DFT results

Task: estimate the r2SCAN+rVV10, with faces that a learned potential relaxed and DFT didn't result for FER-type zeolite silicon(IV) oxide in Immm, no. 71.
Answer: formation energy of a 5 nm particle, from slabs that a learned potential relaxed and DFT didn't -2.760 eV per atom

Task: estimate the HSE06 hybrid DFT result for HfZnCs2S4 in Fddd, no. 70.
Answer: computed least direct gap 4.33 eV